MgCa2PN (space group Ima2, orthorhombic) by r²SCAN => magnetic moment per atom 0.00 μB per atom